Simulation summary

orthorhombic LaIrO3(001) slab in Pnma, top layer 2 O, then O
functional: r2SCAN
displacement of surface oxygen atoms away from the middle of the slab: -0.04 Å

hexagonal Al2(SeO3)3(10-11) slab in P6_3/m, top layer half a plane of O, then Se
functional: r2SCAN
displacement of surface oxygen atoms away from the middle of the slab: 0.05 Å

monoclinic Sr2Mn(PO4)(P2O7) in P2_1/c, (010) facet, top layer Sr (out of SrMnPO3), then O, O (out of PO3), O, PO2 (out of PO3), MnPO (out of SrMnPO) and 2 O
functional: r2SCAN+U
displacement of surface strontium atoms away from the middle of the slab: -0.38 Å

orthorhombic YAuAl(001) slab in Pnma, top layer Y, then Au
functional: r2SCAN
displacement of surface yttrium atoms away from the middle of the slab: -0.18 Å

tetragonal Al2SiO(110) slab in I-42d, top layer Al, then SiO
functional: r2SCAN
displacement of surface aluminum atoms away from the middle of the slab: -0.48 Å

rhombohedral CsTbS2(10-11) slab in R-3m, top layer half a plane of Cs, then S
functional: r2SCAN+rVV10
displacement of surface cesium atoms away from the middle of the slab: 0.41 Å

K2ReOCl5 in Pnma, (001) surface, ending in Cl over O, Cl and Cl
functional: r2SCAN+rVV10
displacement of surface chlorine atoms away from the middle of the slab: -0.10 Å

hexagonal Ba3InCl3F6(11-20) slab in P6_3/m, top layer Cl, then BaCl and BaF2
functional: r2SCAN
displacement of surface chlorine atoms away from the middle of the slab: -0.01 Å